crystal & symmetry & theory & volume [Å³ per atom] \\
\hline
Y6Al3O & Cmc21 & r2SCAN meta-GGA & 26 \\